{"compound": "Sr2LiAuIn4 intermetallic", "space_group": "Amm2", "method": "GGA-PBEsol", "mean atomic volume [Å3/atom]": 25.1}
{"compound": "strontium scandium niobium oxide Sr2ScNbO6", "space_group": "P4/mcc", "method": "SevenNet-l3i5 (machine-learned potential)", "heat of formation [eV/atom]": -3.06}
{"compound": "Cd2GeSiN4", "space_group": "I-42m", "method": "HSE", "computed lowest direct bandgap [eV]": 1.890}
{"compound": "CoPtAg2Al4", "space_group": "P4mm", "method": "vdW-DF-cx", "remark": "doubtful: it includes the strain energy of another functional's geometry", "heat of formation [eV/atom]": -0.38}